Simulation summary

Task: estimate the an optimally tuned hybrid (PBE-based) result for GaAlTe2 (space group Cmc21).
Answer: tuned short-range exact-exchange admixture 32.1 % and mean-square spread of the Wannier orbital chosen for optimal tuning 3.34 Å²

Task: estimate the PBEsol result for the Sc2Ba2O5(102) surface (space group P4/mmm, tetragonal).
Answer: E_vac − E_VBM 4.5 eV

Q: What does r2SCAN give for the (11-1) surface of Pd7B4 (space group C2/c)?
A: The E_surf is 1.4 J/m^2.

Task: estimate the the study of a defect (r²SCAN+rVV10, against HSE06's band edges) result for a hydrogen interstitial defect in Be4ZnTe5 (space group I-4, tetragonal).
Answer: defect formation energy at mid-gap under the most favorable growth conditions 1.78 eV

Q: What does r²SCAN+rVV10 give for NaW4Si9P15 (space group P-3m1)?
A: The net magnetic moment μ is 0.0 μ_B/atom.

Task: estimate the r2SCAN result for the (100) surface of Zr36O37 (space group Amm2).
Answer: E_surf 1.7 J/m^2

Task: estimate the r2SCAN result for W4Ti3C7 (space group P3m1, trigonal).
Answer: G-modulus 239 GPa and E-modulus 579 GPa

Q: What does r2SCAN give for the (10-14) surface of Pb4TiIr3O14 (space group R-3m)?
A: The E_surf is 1.1 J/m^2.